| Crystal | Case | Method | Remark | Result |
|---|---|---|---|---|
| transition state for diffusion of N into the Si-terminated MnP-type RhSi(011) surface | axes b < a < c, 1.3 N atoms/nm², between its most stable site up to 2.15 Å deep and that 2.15 to 4.3 Å deep | rev-vdW-DF2 | a whole plane shifted sideways, so it may depend on the slab's size | smaller of the two nitrogen normal-mode frequencies transverse to the reaction path with the host immobilized 503 cm^-1; ν_⊥(N) (higher of two modes perpendicular to the path, fixed host) 569 cm^-1 |
| saddle point for N migration into the Rh(100) surface | 1.7 N atoms/nm², between its most stable site on the surface and that up to 2.15 Å deep | rev-vdW-DF2 | - | smaller of the two nitrogen normal-mode frequencies transverse to the reaction path with the host immobilized 640 cm^-1; ν_⊥(N) (higher of two modes perpendicular to the path, fixed host) 657 cm^-1 |
| subsurface interstitial N under the Si-terminated C54-TiSi2(111) surface | axes a < b < c, 1.5 N atoms/nm², most stable site up to 2.15 Å deep | rev-vdW-DF2 | the clean surface is partly reconstructed | N vibrational frequency (lowest of three modes, frozen lattice) 366 cm^-1; middle of the three vibrational frequencies of N (host atoms fixed) 385 cm^-1; ν_max(N) (highest of 3 modes, fixed host) 671 cm^-1 |
| subsurface interstitial N under the Mo(110) surface | 1.8 N atoms/nm², most stable site up to 2.15 Å deep | rev-vdW-DF2 | - | N vibrational frequency (lowest of three modes, frozen lattice) 360 cm^-1; middle of the three vibrational frequencies of N (host atoms fixed) 394 cm^-1; ν_max(N) (highest of 3 modes, fixed host) 705 cm^-1 |
| subsurface interstitial N under the Ru(10-10) surface | 1.4 N atoms/nm², most stable site 2.15 to 4.3 Å deep | rev-vdW-DF2 | - | N vibrational frequency (lowest of three modes, frozen lattice) 423 cm^-1; middle of the three vibrational frequencies of N (host atoms fixed) 535 cm^-1; ν_max(N) (highest of 3 modes, fixed host) 541 cm^-1 |
| atomic N on the stepped Ir(211) surface | 1.4 N atoms/nm², most stable site | rev-vdW-DF2 | - | N vibrational frequency (lowest of three modes, frozen lattice) 188 cm^-1; middle of the three vibrational frequencies of N (host atoms fixed) 585 cm^-1; ν_max(N) (highest of 3 modes, fixed host) 619 cm^-1 |
| transition state for diffusion of N into the Si-terminated hexagonal MoSi2(10-11) surface | 1.4 N atoms/nm², between its most stable site on the surface and that up to 2.15 Å deep | rev-vdW-DF2 | - | smaller of the two nitrogen normal-mode frequencies transverse to the reaction path with the host immobilized 416 cm^-1; ν_⊥(N) (higher of two modes perpendicular to the path, fixed host) 601 cm^-1 |